Calculated properties

## Ag₄BaMg₂ [I4/mmm], Sn atom occupying a Mg lattice site, 1 of 8 replaced
HSE06 results
density of states N(E) averaged over approximately E_F ± 0.4 eV: 0.341 states/eV per atom

## ScTaCr4 [F-43m]
r2SCAN results
density of states N(E) averaged over approximately E_F ± 0.4 eV: 0.592 states/eV per atom

## Zr4GaN2S [P-6m2], Hf substituting for Zr (site 2 of 2), 1 in 16
r2SCAN results
density of states N(E) averaged over approximately E_F ± 0.4 eV: 0.385 states/eV per atom

## C₄Hf₈N₃ [C2/m], neutral interstitial O atom, 30 atoms per supercell
HISS results
density of states N(E) averaged over approximately E_F ± 0.4 eV: 0.186 states/eV per atom

## Zr6Pb2O [P4/mnc], neutral O interstitial, 36-atom cell
BEEF-vdW results
density of states N(E) averaged over approximately E_F ± 0.4 eV: 0.734 states/eV per atom

## ordered PtS₀.₅Se₁.₅, Sb atom occupying a Se lattice site (site 5 of 6) in a sheet, 8.33% Sb substitution
PBEsol results
density of states N(E) averaged over approximately E_F ± 0.4 eV: 0.427 states/eV per atom

## LaIrO4 [P21/c], Co substituting for Ir, 1 in 4
HSE06 results
remark: doubtful: the cells may be in different spin or electronic states, so their differences needn't come from the stated change
density of states N(E) averaged over approximately E_F ± 0.4 eV: 0.011 states/eV per atom

## Ru7Co5 [P3m1], Fe substituting for Ru (site 5 of 7), 14.3% Fe
r2SCAN results
remark: not the ground state
density of states N(E) averaged over approximately E_F ± 0.4 eV: 1.000 states/eV per atom
spin polarization around the Fermi energy: -19.59 %
total spin magnetic moment of the cell: 11.45 μ_B
max. atomic spin moment m_s: 2.959 μ_B

## Al₅FeHf [P4/mmm], Zn atom occupying a Fe lattice site, 1 of 4 replaced
rev-vdW-DF2 results
density of states N(E) averaged over approximately E_F ± 0.4 eV: 0.386 states/eV per atom

## Ge₆Rh₇Sc₄ [Im3̄m], Nb atom occupying a Sc lattice site, 1 of 8 replaced
r2SCAN+D3(BJ)+SOC results
density of states N(E) averaged over approximately E_F ± 0.4 eV: 0.404 states/eV per atom

## H₄Na₂Ni [I4/mmm], neutral interstitial Li atom, 35 atoms per supercell
HSE06 results
density of states N(E) averaged over approximately E_F ± 0.4 eV: 0.138 states/eV per atom

## Pd₃Sn [I4/mmm], neutral Sn vacancy, 32 atoms per supercell
OFR2 results
density of states N(E) averaged over approximately E_F ± 0.4 eV: 0.511 states/eV per atom

## NbTiV₄ [F4̄3m], neutral vanadium antisite on the Nb site, 24 atoms per supercell
PBEsol results
density of states N(E) averaged over approximately E_F ± 0.4 eV: 1.634 states/eV per atom

## Hf₂PtV₃ [R3̄m], neutral Pt antisite on the Hf site, 24 atoms per supercell
r2SCAN results
density of states N(E) averaged over approximately E_F ± 0.4 eV: 0.993 states/eV per atom

## Y5Ga2Sn [Fmmm], neutral Ga vacancy, 32-atom cell
r2SCAN results
density of states N(E) averaged over approximately E_F ± 0.4 eV: 0.935 states/eV per atom

## CoGa4Al [I4/mcm], neutral Ga vacancy, 24-atom cell
SOGGA11 results
density of states N(E) averaged over approximately E_F ± 0.4 eV: 0.391 states/eV per atom